Calculated properties

1. Pt2Si in I4/mmm, (0 0 1) slab, 17.9 Å slab with stepped termination, surface cell a = 5.58 Å, b = 5.58 Å, outermost Si site: DFT-r2SCAN Bader charge 1.37 e, d_min(Si-Pt) 2.332 angstrom
2. TiN(111), with a full layer of F in the places of the next N, recoil ejection of N from the surface, N atom 2.45 Å below the topmost atom, with 6 N-Ti bonds to the surface, 17.59 eV recoil along the outward surface normal, 0.93 nm² cell, 0 K, single trajectory: r2SCAN molecular dynamics vertical rise Δz of N at 37.02 fs 3.55 angstrom, vertical rise Δz of N at 48.81 fs 4.08 angstrom, vertical rise Δz of N at 60.76 fs 4.52 angstrom, vertical rise Δz of N at 77.08 fs 5.05 angstrom